a photodiode's simulation (drift-diffusion, with HSE06's gap and AMSET on r2SCAN's bands) predicts that monoclinic Sm2Si2O7 (P21/c) (remark: for evenly absorbed light, since the calculation absorbs none) has a photodiode 3 dB bandwidth of 0.23 GHz and a saturation current density J_sat of 93.2 A/cm².
a photodiode's simulation (drift-diffusion, with HSE06's gap and carriers and r2SCAN's spectrum) gives monoclinic In6S7 (P21/m) a photodiode 3 dB bandwidth of 1.90 GHz, a bandwidth-efficiency product (BEP) of 1.69 GHz, a saturation current density J_sat of 663.0 A/cm² and a quantum efficiency η at λ = 850 nm of 89 %.
a photodiode's simulation (drift-diffusion, with HSE06's gap and AMSET on r2SCAN's bands) predicts that orthorhombic AgGaO2 (Pna21) has a photodiode 3 dB bandwidth of 4.79 GHz, a bandwidth-efficiency product (BEP) of 4.79 GHz, a saturation current density J_sat of 179.6 A/cm² and a quantum efficiency η at λ = 355 nm of 100 %.
a photodiode's simulation (drift-diffusion, with HSE06's gap and carriers and r2SCAN's spectrum) gives Ag2BeGeS4 (I-4) (remark: for evenly absorbed light, since the calculation absorbs none) a photodiode 3 dB bandwidth of 6.74 GHz and a saturation current density J_sat of 2376.5 A/cm².
a photodiode's simulation (drift-diffusion, with HSE06's gap and carriers and r2SCAN's spectrum) predicts that monoclinic Sr2LaSbO6 (P21/c) (wavelength: 193, thickness: 1000, diameter: 30, bias: 2, gap: HSE06, bands: hse06) has a photodiode 3 dB bandwidth of 7.11 GHz, a quantum efficiency η at λ = 193 nm of 100 %, a bandwidth-efficiency product (BEP) of 7.11 GHz and a saturation current density J_sat of 2167.3 A/cm².
a photodiode's simulation (drift-diffusion, with HSE06's gap and AMSET on r2SCAN's bands) predicts that Sr3Sb2Te2S4 (R-3m) has a photodiode 3 dB bandwidth of 8.74 GHz, a bandwidth-efficiency product (BEP) of 8.74 GHz, a saturation current density J_sat of 3721.5 A/cm² and a quantum efficiency η at λ = 405 nm of 100 %.
a photodiode's simulation (drift-diffusion, with HSE06's gap and AMSET on r2SCAN's bands) gives Cd4TeSe3 (P-43m) a photodiode 3 dB bandwidth of 13.74 GHz, a bandwidth-efficiency product (BEP) of 13.74 GHz, a saturation current density J_sat of 936.1 A/cm² and a quantum efficiency η at λ = 670 nm of 100 %.
a photodiode's simulation (drift-diffusion, with HSE06's gap and AMSET on r2SCAN's bands) gives orthorhombic MgCd2Se3 (Imm2) a photodiode 3 dB bandwidth of 25.67 GHz, a bandwidth-efficiency product (BEP) of 24.33 GHz, a saturation current density J_sat of 4771.8 A/cm² and a quantum efficiency η at λ = 470 nm of 95 %.
a photodiode's simulation (drift-diffusion, with HSE06's gap and AMSET on r2SCAN's bands) predicts that monoclinic BaMoTeO5F2 (P21/c) has a photodiode 3 dB bandwidth of 0.29 GHz, a bandwidth-efficiency product (BEP) of 0.29 GHz, a saturation current density J_sat of 36.9 A/cm² and a quantum efficiency η at λ = 193 nm of 100 %.
a photodiode's simulation (drift-diffusion, with HSE06's gap and AMSET on r2SCAN's bands) predicts that orthorhombic BiSbS3 (Pnma) has a photodiode 3 dB bandwidth of 1.90 GHz, a bandwidth-efficiency product (BEP) of 1.90 GHz, a saturation current density J_sat of 830.2 A/cm² and a quantum efficiency η at λ = 670 nm of 100 %.
a photodiode's simulation (drift-diffusion, with HSE06's gap and AMSET on r2SCAN's bands) gives Tm2Sn2O7 (Fd-3m) a photodiode 3 dB bandwidth of 4.18 GHz, a bandwidth-efficiency product (BEP) of 4.18 GHz, a saturation current density J_sat of 499.5 A/cm² and a quantum efficiency η at λ = 193 nm of 100 %.